initially bare ZrN(100) after substitution of 4.8 N per nm², each by 3 F, removal of one surface atom as ZrF(g), surface area of 0.84 nm² per cell by RPBE//r2SCAN+rVV10 (remark: not checked against measurements; a rebuilt layer, which a real surface needn't reach; an upper bound; its electronic state is in doubt) => E_rem, lowest value among the sites found, any ligands sourced from the surface 3.88 eV
hexafluoroacetylacetone (enol) adsorbed on fluorinated bixbyite In2O3(111), with 3.4 bridging F per nm², coverage 0.56 per nm², reacted: split into C5HO2F6 (on In) and H (on O), 1 O-H bond opened by rev-vdW-DF2//r2SCAN+rVV10 (remark: not checked against measurements; other products may be lower) => reactive adsorption energy E_ads vs. gas-phase adsorbate (more negative = stronger binding) -1.37 eV
amorphous In-Ga-Zn-O (In:Ga:Zn = 1:1:2), O atom (bonded to 1 Ga and 2 Zn; 3.75 Å from the defect) at an O vacancy with one H 4.8 Å away (charge -1; as H on metal; the missing O was bonded to 1 In and 2 Zn; the metals nearest to the vacant site are In at 1.4 Å, Zn at 2.0 Å, Zn at 2.5 Å, Zn at 3.1 Å and Zn at 3.3 Å) by LAK on r2SCAN geometries (remark: such values missed their lab check; a learned potential made the glass; metals trap two of the electrons, and in HSE06 such forms are almost never as stable as charge +1) => electric quadrupole coupling constant C_Q of the O-17 nucleus 4.57 MHz
anatase TiO₂ co-doped with 1 Ga and 1 Sb on Ti sites per 16 formula units, configuration: lowest-energy found, stress: none, space group: Pm by r2SCAN+rVV10 (remark: not checked against measurements) => average distance from Ti to its bonded neighbors 1.946 Å, ECN of Ti 5.9, average distance from Sb to its bonded neighbors 1.966 Å, ECN of Sb 6, average distance from Ga to its bonded neighbors 1.974 Å, ECN of Ga 6
extra Sn atom in phosphosilicate glass with one P to eight Si, mean over the most stable site of each cell by r2SCAN+rVV10 on r2SCAN geometries (remark: not checked against measurements; the glass is a bond-switching model) => trap level Et − Ev (+2/0) 2.55 eV
Ru(EtCp)2 adsorbed on bare monoclinic HfO2(001), undissociated, 0.95 molecules/nm² by r2SCAN+rVV10 (remark: partly dissociated, with a bond stretched by over 18%; the surface is metastable, as it has a lower form; a bond of the surface opens) => sum of the net atomic Bader charges over the adsorbate 0.16 e, change in vacuum level on adsorption -1.10 eV
a single Nb adatom on α-cristobalite SiO2(101) with 2.4 OSiMe3 and 2.4 OH per nm², unreacted with the surface by HSE06+D3(BJ)//r2SCAN+rVV10 (remark: the same calculation in r2SCAN+rVV10 missed its lab check; an atom lies within the surface; rests on an intact structure that is metastable against reacting with the surface) => adatom binding energy Eb, free-atom reference (positive = bound) 1.07 eV
(10-10) surface of AlN with one NH₂ group bonded to each outermost aluminum and one hydrogen atom to each outermost nitrogen, band of the Al-N stretch of NH2 bonded to Al (mixed with the motion of the slab's own bonds; the lower in wavenumber of 2 such; 5 modes per cell) at the reacting site before the step N-H* + HfCl4 → N-HfCl3* + HCl, in-plane cell area of 0.9 nm² by r2SCAN+rVV10 => mean internuclear distance r of the bonds taking part in the stretch 1.829 Å, bond-parallel Cartesian force constant k∥ between the two bonded atoms 15.4 eV/Å²
Sn monomer at an A step (square microfacet) on Rh(111) by DFT (PBEsol) => minimum Rh distance at the step's foot 2.69 Å, atoms-in-molecules (Bader) charge at the step foot 0.54 e, absolute Hirshfeld spin moment at the foot of the step 0.00 Bohr magnetons
a-InGaO (In:Ga = 1:2), O atom (bonded to 3 Ga; 2.47 Å from the defect) at interstitial H (charge +1; as a hydroxyl; nearest metals Ga at 2.4 Å, In at 2.6 Å, Ga at 3.1 Å, Ga at 3.2 Å and In at 3.2 Å) by LAK on r2SCAN geometries (remark: such values missed their lab check; a learned potential made the glass; includes a lasting rearrangement of the glass) => electric quadrupole coupling constant C_Q of the O-17 nucleus 4.58 MHz
amorphous In-Ga-Zn-O (In:Ga:Zn = 2:1:3), O atom (bonded to 2 In, 1 Ga and 1 Zn; 3.74 Å from the defect) at interstitial H (charge -1; as H on metal; nearest metals In at 1.9 Å, In at 2.0 Å, In at 3.0 Å, Zn at 3.5 Å and Zn at 3.6 Å) by LAK on r2SCAN geometries (remark: such values missed their lab check; a learned potential made the glass; usually not the lowest form at this charge; includes a lasting rearrangement of the glass) => electric quadrupole coupling constant C_Q of the O-17 nucleus -1.67 MHz
PtAl2 (space group Fm-3m), fluorite-type structure, under a constant hydrostatic pressure of 4 GPa, in tension along [100], other stresses relaxed, stress and strain counted from the hydrostatic state by DFT (r2SCAN) (remark: past the first instability in r2SCAN) => σ_true at 10% tensile strain 8.40 GPa, σ_true at 12.5% tensile strain 10.1 GPa, σ_true at 15% tensile strain 12.2 GPa, σ_true at 17.5% tensile strain 14.4 GPa, σ_true at 20% tensile strain 16.8 GPa, σ_true at 22.5% tensile strain 19.4 GPa